Calculated properties

## the reaction SiH2Cl2* → SiHCl2* + H* on Si-terminated Mo3Si(110) precovered with 8.9 Cl per nm², 1.35 nm² cell
r2SCAN+rVV10//rev-vdW-DF2 results
remark: the same calculation in rev-vdW-DF2 missed its lab check on clean surfaces' barriers; the barrier may be too low, as DFT didn't follow the whole path
energy of the activated complex relative to the reactant in the gas phase: 1.64 eV

## 4H-SiC, Be dopant on a Si site next to a vanadium dopant on a Si site, 4H, charge state 0, spin 1/2, hk configuration on the Si sublattice, near-C1 symmetry
PBEsol on HSE06 geometries results
total beryllium spin population: 0.06 electrons
total carbon spin population: 0.86 electrons
total silicon spin population: 0.07 electrons
total vanadium spin population: 0.01 electrons

## polar orthorhombic HfO2 (space group Pca2_1) with 6.25% of the cations replaced by Sc and 3.12% of the anions replaced by H, zero external stress, one Hf30Sc2O62H2 SQS supercell, one domain, index 1 for the long axis and 3 for the polar axis, pointing along P relative to fluorite
hybrid DFT (HSE06) results
remark: not checked against measurements
elastic stiffness C11: 373 GPa
elastic stiffness C22: 409 GPa
elastic stiffness C33: 408 GPa
elastic stiffness C23: 130 GPa
elastic stiffness C13: 105 GPa
elastic stiffness C12: 140 GPa

## amorphous InGaZnO4 with 6.9 OH per nm², band of the O-H stretch of OH bonded to Ga (one mode per cell) at the reacting site before the step O-H* + O-SiMe2(NMe2)* → (O)2SiMe2* + HNMe2 (earlier: SiMe2(NMe2)2 binds at O-H and loses NMe2 as HNMe2), 1.2 nm² cell
r2SCAN+rVV10 results
remark: not checked against measurements; one small patch, and a learned potential made the glass
integrated IR absorption intensity per cell, polarised along the surface normal: 1.4 km/mol

## isolated Sn(ads) at step B (triangular microfacet) of Pt(111)
transition-state theory on r2SCAN+rVV10 with PBEsol's prefactor results
remark: this method missed its lab check on barriers; the slab's magnetism may be an artefact
edge-diffusion jump rate per path along the base of the step at 25 °C: 420000 s⁻¹
edge-diffusion jump rate per path along the base of the step at 100 °C: 8.7e+06 s⁻¹
edge-diffusion jump rate per path along the base of the step at 250 °C: 2.8e+08 s⁻¹
edge-diffusion jump rate per path along the base of the step at 400 °C: 1.9e+09 s⁻¹

## OsSi (Pm-3m), suspended (100)-oriented film, 0.73 nm in thickness,, 5 atomic layers thick, Si-terminated top and bottom, current in the [010] direction at 300 K
RPBE on rescaled r2SCAN geometries results
remark: not checked against measurements; a lower magnetic state may have been missed; functionals differ widely on its moments
Sharvin conductance per unit width with EF shifted by -0.2 eV: 9.67 G₀/nm
Sharvin conductance per unit width with EF shifted by -0.1 eV: 9.60 G₀/nm
Sharvin conductance per unit width with EF shifted by +0.1 eV: 7.22 G₀/nm
Sharvin conductance per unit width with EF shifted by +0.2 eV: 7.34 G₀/nm

## bare Cu(111), O atom (bonded to C and Sn) of intact adsorbed Sn(OMe)4, coverage 1.14 per nm²
r2SCAN on r2SCAN+rVV10 geometries results
remark: partly dissociated, with a bond stretched by over 18%
ground-state QTAIM charge of O: -1.17 e

## O dangling bond (backed by one Si) with added H near the interface of SiO2 on Si(001) under 1.5% biaxial tension, depth in a-SiO2 = 5.4 Å, relative to interface 1
hybrid DFT (HSE06) results
remark: one site in one model; shallow levels aren't counted; a lower structure may be missing
thermodynamically stable charge state across the entire band gap of Si: 0.00 e